{"compound": "a bilayer of GaSe-type GaInS2 (S-Ga-In-S from the bottom) on SnSe2 with its upper layer shifted 5/6 of the cell's long diagonal from AbC CaaC stacking", "system": "sites lettered from the bottom, anions in capitals, strained to a common lattice, AbC AbbA is at 1/3", "method": "r2SCAN+rVV10", "remark": "not checked against measurements", "energy relative to AbC AbbA stacking [meV per unit cell]": 47.86, "interlayer spacing between the facing atomic planes [Å]": 3.549, "electrostatic potential step (vacuum above minus below) [mV]": -307.8}